Computed values

La6Ni2Ge [Immm] / r2SCAN / per-atom electron population of the occupied Ge(4s) states: 1.4 / occupied Ge 4s band centre relative to EF: -7.96 eV / per-atom electron population of the occupied Ge(4p) states: 2.9 / occupied Ge 4p band centre relative to EF: -1.86 eV